Simulation summary

amorphous In-Ga-Zn oxide (In:Ga:Zn = 1:3:2), Ga atom (neighbours O at 1.89, 1.90, 1.92, 2.04 and 2.08 Å; nearest metal Ga at 2.88 Å; 5.21 Å from the defect) at an O vacancy holding one H (charge 0; as H on metal; the missing O was bonded to 1 In and 2 Ga; nearest metals Ga at 1.7 Å, In at 2.2 Å, Ga at 2.8 Å, Ga at 2.8 Å and Ga at 3.3 Å) by r2SCAN (remark: not checked against measurements; a learned potential made the glass; this method's Ga and In couplings were 30 to 70% too small in two measured radicals; the isotropic part lacks core polarization; this form is never the stable one in HSE06) -> A_iso(⁶⁹Ga) 65.2 MHz, smallest-magnitude principal component of the ⁶⁹Ga HFC tensor 56.8 MHz, intermediate-magnitude principal component of the gallium-69 hyperfine interaction 58.4 MHz, ⁶⁹Ga hyperfine principal value (largest in magnitude) 80.3 MHz